When Au2RhZr (I4/mmm) is calculated with DFT (r2SCAN), the interband ε2 (3 eV) is 39 and the interband ε2 (5 eV) is 8.0.
We ran DFT (r2SCAN) on AgIr3Y4 (R-3m) and found that its interband ε2 (3 eV) is 8.8 and its interband ε2 (5 eV) is 10.
When CaGe2IrY (C2/m) is calculated with DFT (r2SCAN), the interband ε2 (3 eV) is 13 and the interband ε2 (5 eV) is 8.6.
We ran DFT (r2SCAN) on YPt5Al2 (I4/mmm) and found that its interband ε2 (3 eV) is 18 and its interband ε2 (5 eV) is 7.8.